First-principles data

compound & symmetry & functional & calculated band gap [eV] \\
\hline
BaMg2FeH8 & P-3m1 & HSE & 3.5 \\
RbKSnS3 & P-1 & HSE & 3.4 \\